HSE06 predicts that In on Hf's site next to Ti on Hf's site in monoclinic HfO2 (P21/c) (in its lowest form at each charge) (remark: not checked against measurements) has a defect relaxation volume in charge state -1 at E_F = E_VBM of -1.0 Å3, a ΔV_rel (q = -1, E_F = E_C) of -1.1 Å3, a change in formation energy per unit tensile biaxial strain in the (001) plane for charge state -1 with the Fermi level at the valence band maximum of 41 meV/% and a dE_f/dε (uniaxial stress ∥ [100], tensile ε > 0, q = -1, E_F = E_VBM) of -28 meV/%.